First-principles data

tetragonal In$_2$Ag$_{12}$AlGa intermetallic (I4/mmm, no. 139) / AM05 (remark: doubtful: it includes the strain energy of another functional's geometry) / heat of formation -0.1 eV/atom
monoclinic PtSeTe (C2/m, no. 12), neutral missing platinum atom (next to 3 Se and 3 Te), 36-atom cell, from the pure elements / HSE06+D3(BJ) (remark: doubtful: it includes the strain energy of another functional's geometry) / ΔE$_f$ 2.5 eV
monoclinic copper cobalt chromium oxide (Cu$_2$CoCrO$_4$) (C2/m, no. 12) / HSE06 / a-axis lattice constant 5.012 Å / b lattice parameter 2.914 Å / c 11.33 Å
monoclinic Co$_9$AgCu$_2$ intermetallic (C2/m, no. 12) / r²SCAN / a-axis lattice constant 5.159 Å / b lattice parameter 5.161 Å / c 10.77 Å
W$_5$S$_7$Se$_3$, nitrogen-on-sulfur substitution (site 3 of 7) in a sheet, 1 in 14 / LDA (remark: doubtful) / net μ$_{spin}$ per cell 0.332 μ_B / maximum site-projected spin moment 0.065 μ_B
Ba3SiO (Pnma), (001) surface, 7.4 Å film / HSE06 / valence band maximum below the vacuum level 1.8 eV
Hf3SnS8 (P2/m), sheet, 1 layer / HSE06+D3(BJ) / electron affinity 5.4 eV
LaTeSe2O (P4/nmm) / SevenNet-0 (machine-learned potential) / lowest zone-centre optic mode frequency (negative when imaginary) -77.22 1/cm
rhombohedral mercury manganese fluoride (HgMnF$_6$) (R$\bar{3}$, no. 148), neutral native fluorine interstitial, 32-atom cell / LDA / net μ$_{spin}$ per cell 13 μ_B / maximum site-projected spin moment 2.815 μ_B
MgAg$_2$Cu intermetallic, film with its surfaces parallel to the (100) planes, about 10 Å thick ({110} on the underlying tetragonal axes) / LDA / work function φ 4.3 eV
cubic HfVCo$_4$ intermetallic (F$\bar{4}$3m, no. 216), neutral missing vanadium atom, 24-atom cell / r²SCAN (remark: doubtful) / net μ$_{spin}$ per cell 27.46 μ_B
Li2Ga2Se3S (C2) / PET-MAD-S 1.6+D3(BJ) (machine-learned potential) / average volume per atom 22 Å³/atom
CaGe2O5 (Pbam) / r²SCAN / heat of formation -2.3 eV/atom
tetragonal strontium rhodium cobalt silicide (SrRhCoSi$_2$) (I$\bar{4}$m2, no. 119), (100) surface, 4.0 Å film / LDA (VWN) / DOS within ~0.2 eV of E$_F$ 0.772 states/eV per atom
tetragonal CaMg$_2$Pd$_9$ intermetallic (P4/mmm, no. 123) / AM05 / DOS within ~0.4 eV of E$_F$ 0.827 states/eV per atom
monoclinic Li$_2$AlBSe$_4$ (C2, no. 5) / HSE06 / computed VBM–CBM gap 3.5 eV
ZrPtIn5 (P4/mmm), neutral In interstitial, 28-atom cell / r²SCAN / greatest distance moved by any host atom 0.193 Å
trigonal cesium thallium zinc antimonide (CsTlZn$_2$Sb$_2$) (P$\bar{3}$m1, no. 164) / LDA / CBM effective mass 0.03 m_e
Hf3Zr3CN5 (Pmm2) / BEEF-vdW / DOS within ~0.4 eV of E$_F$ 0.278 states/eV per atom
cubic beryllium zinc selenide (Be$_3$ZnSe$_4$) (P$\bar{4}$3m, no. 215), bismuth-on-selenium substitution, 1 in 32 / HISS / computed largest energy gap near the Fermi level 1.536 eV / computed E$_{LUMO}$ − E$_{HOMO}$ 1.224 eV / net μ$_{spin}$ per cell 1 μ_B / maximum site-projected spin moment 0.192 μ_B
orthorhombic VAu$_7$Cu$_8$ intermetallic (Fmmm, no. 69), close pair / LDA / DOS within ~0.4 eV of E$_F$ 0.390 states/eV per atom
trigonal magnesium boride (Mg$_2$B) (P$\bar{3}$m1, no. 164) / PET-MAD-S 1.6 (machine-learned potential) / average volume per atom 16 Å³/atom
monoclinic PtPdTeSe$_3$ (Pc, no. 7), neutral missing selenium atom (site 1 of 3), 24-atom cell / PBEsol / average outward breathing displacement of the defect's nearest neighbours -0.057 Å / greatest distance moved by any host atom 0.643 Å
trigonal Mg$_2$Zn$_4$S$_5$Te (P3, no. 143), neutral missing zinc atom (next to 3 S and 1 Te), 36-atom cell, from the pure elements / r²SCAN+D3(BJ)-ATM (remark: doubtful: it includes the strain energy of another functional's geometry) / ΔE$_f$ 4.0 eV